With r2SCAN, we obtain for Cd on Zn's site in zinc-blende ZnSe in F-43m a Bader charge of the Cd atom (defect charge 0) of 0.79 e.
With r2SCAN+rVV10, we obtain for a top Cd atom (originally bonded to 7 F) carrying 2 NMe2 (the surface has 2 F fewer) on (111) surface of CdF₂ (1.50 nm² slab cell) (remark: a state may be metastable) a Bader charge of the Cd atom of 1.34 e, a total Bader charge of the ligands of -0.94 e, an outward displacement of the Cd atom of 0.31 Å, a length of the Cd atom's shortest bond to the surface of 2.40 Å and a number of the Cd atom's remaining bonds to the surface of 5.